First-principles data

- Ba4Bi2Te [I-42d], temperature: 900, bands: hse06, carriers: electrons, doping: 19: AMSET without the carriers' screening of phonons (r2SCAN's bands fitted to HSE06's, with spin-orbit coupling) Seebeck coefficient with 10¹⁹ electrons per cm³ at 900 K by AMSET -487 μV/K, peak power factor with electrons at 900 K by AMSET 3.8 μW/(cm K²), peak power factor with electrons at 900 K by AMSET along the best axis 4.9 μW/(cm K²), ratio of the best axis's peak power factor with electrons at 900 K by AMSET to the worst axis's at that doping 1.5, peak figure of merit with electrons at 900 K for an assumed lattice 0.29
- Zn2Te3O8 [C2/c], temperature: 900, bands: hse06, carriers: electrons, doping: 19: AMSET without the carriers' screening of phonons (r2SCAN's bands fitted to HSE06's, with spin-orbit coupling) Seebeck coefficient with 10¹⁹ electrons per cm³ at 900 K by AMSET -549 μV/K, peak power factor with electrons at 900 K by AMSET 2.3 μW/(cm K²), peak power factor with electrons at 900 K by AMSET along the best axis 4.4 μW/(cm K²), ratio of the best axis's peak power factor with electrons at 900 K by AMSET to the worst axis's at that doping 4.3, peak figure of merit with electrons at 900 K for an assumed lattice 0.19